Calculations on the complex formed by an O dopant on a N site and a Li dopant on a Ga site in gallium mononitride (GaN) (charge +1, spin 1, about C1 symmetry, nucleus: Ga with 4 N at 1.93 to 1.95 Å, 1.95 Å from the atom with the most spin, the highest in isotropic coupling's size of 3 such) with PBEsol on HSE06 geometries (remark: the isotropic part lacks core polarization) yield an isotropic ⁶⁹Ga hyperfine coupling a of -35.8 MHz and an axial ⁶⁹Ga hyperfine coupling b (A∥ = a + 2b) of 1.36 MHz.

With PBEsol on HSE06 geometries, we obtain for the complex formed by an In dopant on a Ga site and a Ca dopant on a Ga site in beta-gallium sesquioxide [C2/m, No. 12] (charge +1, spin 1, on the Ga site with 6 O at a mean 2.00 Å and the Ga site with 6 O at a mean 2.00 Å, about C1 symmetry, nucleus: Ga with 6 O at 1.92 to 2.08 Å, 2.08 Å from the atom with the most spin) (remark: the isotropic part lacks core polarization) an isotropic ⁶⁹Ga hyperfine coupling a of -19.2 MHz and an axial ⁶⁹Ga hyperfine coupling b (A∥ = a + 2b) of -0.16 MHz.

With r2SCAN on HSE06 geometries, we obtain for a Mn dopant on a Ga site in gallium monoarsenide (GaAs) (charge 0, spin 2, about C3v symmetry, nucleus: Ga with 4 As at 2.44 to 2.46 Å, 4.01 Å from the atom with the most spin, mean of 3 alike) (remark: the isotropic part lacks core polarization; in a test radical the isotropic part was over 25% off the all-electron value) an isotropic ⁶⁹Ga hyperfine coupling a of 21.3 MHz and an axial ⁶⁹Ga hyperfine coupling b (A∥ = a + 2b) of 0.78 MHz.

With HSE06 hybrid DFT, we obtain for the complex formed by a Mg dopant on an Al site and a Ga dopant on an Al site in alpha-aluminum(III) oxide [R-3c, No. 167] (charge 0, spin 1/2, about C1 symmetry, nucleus: Ga with 5 O at 1.84 to 2.08 Å, part of the defect, 2.33 Å from the atom with the most spin) (remark: the isotropic part lacks core polarization) an isotropic ⁶⁹Ga hyperfine coupling a of -65.0 MHz and an axial ⁶⁹Ga hyperfine coupling b (A∥ = a + 2b) of 1.97 MHz.